First-principles data

formula, system, functional, result
intermediate in the aqueous cleavage of the Si-C bond of Si(OH)2-CH2 in the ring Si(OH)2CH2(SiH2CH2)2 (a cluster model of SiC or SiCO) by HF, "3 further explicit waters, etchant at 1 mol/L, associative path; at this point: adduct", ωB97M-V/SMD//B3LYP-D4, bond order (Wiberg) of the Si–C linkage to the departing fragment 0.76; intrinsic atomic orbital partial charge on the central silicon atom 1.71 e; charge of the departing C atom in the intrinsic atomic orbital basis -1.10 e; Si-F Wiberg bond order (new bond) 0.43
"first intermediate in the aqueous cleavage of the Si-C bond of SiF3-CH=CH2 (a cluster model of a low-k film, as made or after a plasma) by OH⁻", "3 further explicit waters, etchant at 1 mol/L, associative path; at this point: adduct", ωB97M-V/SMD//B3LYP-D4, bond order (Wiberg) of the Si–C linkage to the departing fragment 0.75; intrinsic atomic orbital partial charge on the central silicon atom 1.89 e; charge of the departing C atom in the intrinsic atomic orbital basis -0.61 e; Si-O Wiberg bond order (new bond) 0.68